DFT results

A Ca–W defect pair (Ca_Hf–W_Hf) in monoclinic hafnia [P21/c, no. 14] (charge +1, spin 1/2, about C1 symmetry, nucleus: O with 3 Hf at 2.04 to 2.16 Å, 2.61 Å from the atom with the most spin) was studied in hybrid DFT (HSE06) (remark: this charge is never the stable one), where its principal ¹⁷O hyperfine value (smallest in size) equals -0.14 MHz, its principal ¹⁷O hyperfine value (middle in size) equals -0.66 MHz, its principal ¹⁷O hyperfine value (largest in size) equals -47.2 MHz and its core-polarization part of the isotropic ¹⁷O hyperfine coupling equals 13.2 MHz.